DFT results

r²SCAN predicts that ZnSrTeO5 (C2/c) has a distance to the next valence band of 0.01 eV.
r²SCAN with spin–orbit coupling predicts that ScMgAgF6 (P-31c) has a r2SCAN gap with the coupling of 3.59 eV.
r²SCAN gives SnCo5La12 (Immm) a density of 6.81 g/cm³.
r²SCAN predicts that AuCu2Rh (P4/mmm) has a plasma frequency of 4.21 eV, a rms Fermi velocity of 3.30 ×10⁵ m/s, a resistivity times mean free path of 11.3 ×10⁻¹⁶ Ω m², a lowest plasma frequency of 4.18 eV, a highest plasma frequency of 4.26 eV and a resistivity times mean free path along best axis of 10.6 ×10⁻¹⁶ Ω m².
r²SCAN+rVV10 gives AlInZn3Se6 (R3) an electron density of states mass of 0.18 m_e, an effective density of conduction states at 300 K of 1.9e+18 per cm³, a distance to the next conduction band of 0.74 eV, a hole mass of 0.73 m_e, a hole density of states mass of 1.6 m_e and an effective density of valence states at 300 K of 5.1e+19 per cm³.
r²SCAN+U+rVV10 gives Mn2Fr3Cl8 (C2/m) a spin polarisation of current of 100 %.
r²SCAN gives Al3CuPt4La2 (P-4m2) a states at Fermi level with spin-orbit coupling of 0.62 per eV per atom and a cohesive energy with spin-orbit coupling of 5.34 eV/atom.
r²SCAN gives La2TiS5 (Pnma) a mean electron mass of 5.60 m_e.
r²SCAN gives Sn3Rh4Ca2Sb (P-4m2) a mean Bader basin volume (Ca) of 14.6 Å³, a mean Bader basin volume (Rh) of 23.5 Å³, a mean Bader basin volume (Sn) of 22.2 Å³ and a mean Bader basin volume (Sb) of 23.7 Å³.
r²SCAN gives Y8P3NTe4 (R-3m) a field gradient Vzz (P) of -0.76 ×10²¹ V/m², a field gradient's asymmetry (P) of 0.85, a field gradient Vzz (N) of 0.09 ×10²¹ V/m², a field gradient's asymmetry (N) of 0.00, a quadrupole coupling size (N) of 0.045 MHz and a highest NQR line (N) of 0.034 MHz.
r²SCAN gives Ga2AgCa3 (Cmmm) an electrons per atom (filled shells, Ag 4d) of 9.9, a band centre from the Fermi level (filled shells, Ag 4d) of -4.93 eV, an electrons per atom (filled shells, Ga 4s) of 1.6, a band centre from the Fermi level (filled shells, Ga 4s) of -5.82 eV, an electrons per atom (filled shells, Ga 4p) of 2.9 and a band centre from the Fermi level (filled shells, Ga 4p) of -1.43 eV.
r²SCAN+rVV10 predicts that C8H20Br4N2Pb (P21/c) has a bulk modulus of 14 GPa.